Task: estimate the HSE06@PBE result for a free-standing 2D crystal of WSSe.
Answer: calculated minimum direct energy gap 2.121 eV